[r2SCAN] ordered Cs0.5Rb0.5I0.5Br0.5 (#44): calculated band gap Eg = 4.2 eV
[GW (G0W0@r2SCAN)] PbClI (Pnma): calculated band gap Eg = 3.6 eV